silanol-terminated SiO2 (α-cristobalite, (101) face) with 4.9 single ≡Si–OH sites per nm², C atom (in a molecule with no bond to the surface; bonded to H, C and N; one of 2 alike) of intact adsorbed imidazole, adsorbed at a surface density of 0.61 × 10¹⁴ per cm² / r²SCAN ΔSCF on r²SCAN+rVV10 geometries (remark: its lab check passed, but had no case like this) / core-level C 1s binding energy (from the vacuum level of the adsorbate-free surface, calibrated to one measured line): 290.79 eV